GLLB-SC gives a freestanding sheet of GeS (+2.4% in-plane biaxial strain) a mh* (harmonic average over directions) of 0.761 m0. r2SCAN meta-GGA predicts that LaGeNO2 (I212121) has an average electron effective mass of 0.35 m0. PET-OMat-S (machine-learned potential) gives TaNb3VN5 (Cm) (-3.6% biaxial strain in the (001) plane, other dimensions held) an E(ε) − E(0) of 75.43 meV per atom and an average in-plane stress (σxx + σyy)/2 (tensile > 0) of -34.59 GPa. LAK gives HfGeSi2O8 (I-4m2) (-1% isotropic strain within the (001) plane) an average electron effective mass of 0.42 m0. DFT-LDA predicts that SnAg (Pm-3m) has a cell volume per atom of 20.8 A^3/atom. PET-OMAD-S (machine-learned potential) gives TiHfCN (P3m1) (remark: without LO-TO splitting) a highest Γ-point phonon frequency of 727 cm^-1. MACE-MPA-0 (machine-learned potential) predicts that Ti2YLaO6 (P4/mmm) has an isotropic shear modulus μ (Hill approximation) of 77.51 GPa, a VRH Young's modulus of 207.1 GPa, a single-crystal elastic constant C11 of 354.2 GPa, a single-crystal elastic constant C12 of 144.1 GPa, a single-crystal elastic constant C13 of 133.0 GPa and a single-crystal elastic constant C33 of 362.0 GPa. GGA-PBE predicts that Ti2PbSrO6 (P4/mmm) (ε_biax = +2% in the (001) plane, all other strains zero) (remark: doubtful) has an average electron effective mass of 0.68 m0. GFN1-xTB (tight binding) gives In3P2As (P3m1) a frequency of the lowest Γ-point optical mode (negative values denote imaginary frequencies) of 29.29 cm^-1. GGA-PBEsol gives Mn2CoNi (Pmmm) a cell length a of 2.453 Å, a lattice parameter b of 3.511 Å, a c of 4.909 Å, a crystal density of 8.934 g/cc, a mean NN distance of 2.434 Å and a shortest center-to-vertex distance in the Ni coordination polyhedron of 2.453 Å. GGA-PBEsol predicts that rock-salt ZrN (Fm-3m) (remark: without LO-TO splitting) has a highest Γ-point phonon frequency of 501 cm^-1. MACE-MPA-0 (machine-learned potential) predicts that Mg2HgIn2Pb (Pm) (-3% biaxial strain in the (010) plane) has an E(ε) − E(0) of 4.259 meV per atom and an average in-plane stress (σxx + σyy)/2 (tensile > 0) of -0.857 GPa.